{"formula": "Ba-Pt-In compound BaPt2In3", "sg": "C2/m", "xc": "r2SCAN meta-GGA", "atomic volume [Å³ per atom]": 24.0}
{"formula": "Pt-Ag-Au compound PtAg14Au", "sg": "Amm2", "xc": "r2SCAN meta-GGA", "atomic volume [Å³ per atom]": 17.1}
{"formula": "TiFeZn", "sg": "I4mm", "xc": "r2SCAN meta-GGA", "atomic volume [Å³ per atom]": 13.9}
{"formula": "rubidium silver neptunium selenide RbAgNpSe3", "sg": "Cmcm", "xc": "r2SCAN+rVV10", "atomic volume [Å³ per atom]": 28.2}
{"formula": "tantalum cobalt boride Ta2CoB2", "sg": "Immm", "xc": "r2SCAN meta-GGA", "atomic volume [Å³ per atom]": 10.9}
{"formula": "TlUSe2F", "sg": "P21/m", "xc": "r2SCAN+rVV10", "atomic volume [Å³ per atom]": 28.1}
{"formula": "palladium tin bismuth phosphide Pd7SnBi2P2", "sg": "I4/mmm", "xc": "r2SCAN meta-GGA", "atomic volume [Å³ per atom]": 19.1}
{"formula": "manganese uranium plutonium oxide Mn2UPuO8", "sg": "Cmmm", "xc": "r2SCAN+U", "atomic volume [Å³ per atom]": 12.6}